DFT results

Q: What does HSE06 give for CuTi<sub>2</sub>O<sub>10</sub>P<sub>2</sub> [P2<sub>1</sub>/c, no. 14] (remark: with a line 87% as strong at 1058 cm⁻¹)?
A: The HSE06 frequency of the strongest IR mode is 712 1/cm.

Q: What does HSE06 give for CuMg2V2O8 [P21/c] (remark: with a line 87% as strong at 661 cm⁻¹)?
A: The HSE06 frequency of the strongest IR mode is 825 1/cm.

Q: What does HSE06 give for Fe<sub>2</sub>Ba<sub>2</sub>OS<sub>2</sub>F<sub>2</sub> [I4/mmm, no. 139] (remark: with a line 94% as strong at 418 cm⁻¹)?
A: The HSE06 frequency of the strongest IR mode is 178 1/cm.

Q: What does HSE06+D3 give for caesium nitrate [Pmmn, no. 59]?
A: The HSE06 frequency of the strongest IR mode is 1420 1/cm, the maximum IR mode intensity calculated with HSE06 is 1074 km/mol per formula unit, the HSE06 total integrated infrared absorption intensity per unit volume is 25.70 km/mol per Å³, the fraction of the total IR intensity in the strongest line (HSE06) is 48 % and the frequency of the highest optical mode at Γ calculated with the HSE06 hybrid functional, neglecting LO–TO splitting is 1487 1/cm.